At the r2SCAN+rVV10 level, ZrSiSe (space group I4/mmm) shows a mean surface energy of the equilibrium shape of 0.78 J/m², a share of the equilibrium shape on its main form of face of 64 %, a flatness of the equilibrium shape of 3.59, an elongation of the equilibrium shape of 1, a sphericity of the equilibrium shape of 0.70 and a formation energy of a 5 nm particle of -1.048 eV per atom. According to r2SCAN+U, Zn₃PtW₄O₁₆ (space group P1̄) has a shear modulus of 48 GPa and a Young's modulus of 127 GPa. At the r2SCAN level, MgCoCrO₄ (space group P4₁22) shows a bulk modulus of 193 GPa. According to DD-r2SCANH with spin-orbit coupling, BaY₂SiO₃N₂ (space group I4cm) has a computed band gap of 4.52 eV. According to r2SCAN, Li2CaO2 (space group Pnma) has a volume of 9.9 Å³/atom. At the r2SCAN+U level, RbBiF₄ (space group R3̄m) shows a computed band gap of 5.23 eV. According to HSE06, PtGeTe (space group Pca2₁) has a computed least direct gap of 0.81 eV and a computed band gap with spin-orbit coupling of 0.33 eV. At the r2SCAN+U level, Rh₂Th₂O₇ (space group Fd3̄m) shows a density of 9.09 g/cm³ and an energy above competing phases of 175 meV/atom. According to HSE06, Pd₈GeTe (space group P4̄) has a computed band gap of 0.00 eV. At the r2SCAN level, K₂Na₂GaVN₄ (space group P2/c) shows a density of 3.25 g/cm³ and a cohesive energy of 3.54 eV/atom. According to r2SCAN, MnNi₂InN (space group P3̄m1) has a volume of 11.9 Å³/atom. At the r2SCAN level, ZrMo3O8 (space group P3m1) shows an energy of formation of -2.48 eV/atom. According to r2SCAN, the (101) surface plane of Ba₄Sr₄Ca₄H₅F₁₉ (space group C2) has a surface energy of 0.61 J/m2. According to HSE06, Fr₂PbO₂ (space group P1̄) has a computed band gap of 2.60 eV. At the r2SCAN level, the (101) surface plane of TiMoN₂ (space group Pmm2) shows a surface energy of 2.89 J/m2. At the r2SCAN+rVV10 level, LiAlTe₂ (space group Pna2₁) shows a volume of 29.8 Å³/atom. At the HSE06 level, KAlAs₄ (space group Pnma) shows a volume of 26.0 Å³/atom. According to r2SCAN, Pr₂Ti₂O₇ (space group Fd3̄m) has a density of 5.81 g/cm³ and an energy above competing phases of 58 meV/atom. At the r2SCAN+rVV10 level, 10H-SiC (space group P3m1) shows a net moment of 0.00 μB/atom. According to r2SCAN, Ag₂MgGeO₄ (space group P2/m) has an energy of formation of -1.54 eV/atom. At the r2SCAN level, InGa3N4 (space group I-42m) shows an energy of formation of -0.46 eV/atom. According to r2SCAN, the (0001) surface of Pd3Cu2 (space group R-3m) (slab: large) has an adsorption energy of F by r2SCAN of 0.68 eV. At the r2SCAN+U level, YCuO₂ (space group C2/m) shows a shear modulus of 26 GPa and a Young's modulus of 71 GPa. According to r2SCAN, the (101) surface plane of CuAl2-type Mo₂B has a surface energy of 3.20 J/m2.